Computed values

Mg2CdSe3 (Cc)
functional: DFT-HSE06
mean electron effective mass: 0.19 electron masses

Zr₂SOH₂Br₂ (#6)
functional: rev-vdW-DF2
mean electron effective mass: 1.73 electron masses

SrGeSe₃ (#12)
functional: DFT (LDA)
mean electron effective mass: 0.17 electron masses

zirconium diselenide (ZrSe₂) (#186)
functional: HSE06+D3
mean electron effective mass: 0.56 electron masses

Li₂PbS₂Se (#36)
functional: DFT-r2SCAN
mean electron effective mass: 0.79 electron masses

MgCdTe2 (Fdd2)
functional: DFT-PBEsol
mean electron effective mass: 0.12 electron masses

Mg₂HgSe₂Te (#36)
functional: DFT-HSE06
remark: doubtful
mean electron effective mass: 0.17 electron masses

SbSeCl (#166), two-dimensional (2D) nanosheet, thickness of 2 layers
functional: PBEsol+D3(BJ)
mean electron effective mass: 0.17 electron masses

Cd₄HgS₃Se₂ (#160)
functional: HLE16
mean electron effective mass: 0.21 electron masses

Cs2GeF2Br2Cl2 (Fmmm)
functional: DFT-PBEsol
mean electron effective mass: 0.65 electron masses

AcAt₃ (#176)
functional: sX-LDA
mean electron effective mass: 0.74 electron masses

WSTe (#6)
functional: optB88-vdW
mean electron effective mass: 0.56 electron masses

silver tricyanomethanide (AgC₄N₃) (#46), two-dimensional (2D) nanosheet, thickness of 2 layers
functional: rVV10
mean electron effective mass: 1.86 electron masses

B8P2As2BiSb3 (Pm)
functional: mBEEF
remark: doubtful
mean electron effective mass: 0.32 electron masses

CrAlSe₃ (#36)
functional: r²SCAN+rVV10
mean electron effective mass: 0.78 electron masses

CdSnSCl₂ (#63), two-dimensional (2D) nanosheet, layer number N = 1
functional: r²SCAN+rVV10
mean electron effective mass: 0.60 electron masses